| Formula | Space group | Functional | Remark | Cell volume per atom [Å³ per atom] |
|---|---|---|---|---|
| ZrTaCSn | P3m1 | r²SCAN | - | 16.8 |
| K2AgAuTe2 | P-6m2 | WC | - | 31.1 |
| NbWS3Se | P3m1 | GFN1-xTB (tight binding) | doubtful: it relaxed to a cell whose proportions differ from the given one's by over 8% | 17.0 |
| Ga3TiSn2N2 | #156 | r2SCAN+SOC | - | 20.3 |